DFT results

compound  case  functional  remark  stable charge state at the VBM of 4H-SiC [e]  stable charge state for E$_F$ at the 4H-SiC conduction band minimum [e]
H interstitial near the nitrided SiO$_2$/4H-SiC interface on the polar faces  1.0 Å into the amorphous SiO2 from interface 2, the C face, (000-1), of 4H-SiC against nitrided SiO2, bonded to 1 O at charge +1, bonded to 1 O at charge -1  HSE06  one site in one model; shallow levels aren't counted; the H stays a proton, with its electrons on the stack's own atoms  1  -1